{"formula": "Ca2YP2", "sg": "P-3m1, no. 164", "xc": "r²SCAN, from the optical spectrum", "Drude plasma frequency [eV]": 1.87}
{"formula": "CuAlGe2As4", "sg": "I-4, no. 82", "xc": "HSE", "V/N [A^3/atom]": 22}
{"formula": "Pd3USe4", "sg": "Pm-3n", "xc": "r²SCAN", "compression modulus [GPa]": 95}
{"formula": "CsLu4Ga3Sn2O15(0001) slab", "sg": "P3, no. 143", "xc": "r²SCAN", "surface energy [J m⁻²]": 0.2}
{"formula": "RhGa6", "sg": "Ccce, no. 68", "xc": "GGA-PBEsol", "net magnetic moment μ [μ_B/atom]": 0.0}
{"formula": "PbGeTe2", "sg": "R3m", "case": "(10-14) surface", "xc": "r²SCAN+rVV10", "surface energy [J m⁻²]": 0.3}
{"formula": "TiMo2C2(10-13) slab", "sg": "P-3m1, no. 164", "xc": "r²SCAN", "surface energy [J m⁻²]": 2.6}
{"formula": "BaGeSi", "sg": "P21/m, no. 11", "xc": "r²SCAN", "net magnetic moment μ [μ_B/atom]": 0.0}
{"formula": "Zr5TiN6", "sg": "P-3m1, no. 164", "xc": "isotropic Eliashberg theory in r²SCAN", "isotropic Eliashberg Tc [K]": 13.2}
{"formula": "Hf2GaSb", "sg": "P21, no. 4", "xc": "r²SCAN+rVV10", "mass per unit volume [g cm⁻³]": 11.10, "E_compound − E_competing phases [meV atom⁻¹]": 187, "cohesive energy Ec [eV/atom]": 5.27, "total DOS at the Fermi energy [per eV per atom]": 0.70}
{"formula": "Pt2ThSe4", "sg": "C2/m, no. 12", "xc": "r²SCAN+rVV10", "mass per unit volume [g cm⁻³]": 9.36, "E_compound − E_competing phases [meV atom⁻¹]": 198, "cohesive energy Ec [eV/atom]": 5.09}
{"formula": "CaSiN2", "sg": "P212121, no. 19", "xc": "r²SCAN with the gap of HSE06, with independent particles", "largest principal refractive index in the long-wavelength limit": 2.10, "Wemple–DiDomenico oscillator energy [eV]": 9.2}
{"formula": "AlAsO4", "sg": "Cmmm, no. 65", "case": "temperature: 300, grain: 20, mass of: As, mass: 27.0", "xc": "Boltzmann equation in r²SCAN, with As's mass set to 27", "mean phonon thermal conductivity κph for 20 nm grains at room temperature from the Boltzmann transport equation with r2SCAN force constants and an altered mass for one atomic species [W/(m K)]": 19.11}
{"formula": "K2CdTiSe4", "sg": "I-42m, no. 121", "xc": "QSGW", "computed VBM–CBM gap [eV]": 3.3}
{"formula": "CuS", "sg": "F-43m, no. 216", "xc": "G0W0@r²SCAN", "G0W0 electron inelastic scattering length at 5 eV [nm]": 4.6, "τh at 2 eV (G₀W₀) [fs]": 2.1, "inelastic mean free path (IMFP) of 2 eV holes from G₀W₀ [nm]": 0.6}
{"formula": "chalcopyrite AgInTe2", "case": "temperature: 600, bands: hse06, carriers: electrons, doping: 19", "xc": "AMSET without the carriers' screening of phonons (r²SCAN's bands fitted to HSE06's, with spin-orbit coupling)", "n-type Seebeck coefficient S (10¹⁹ cm⁻³, 600 K, AMSET) [μV K⁻¹]": -115}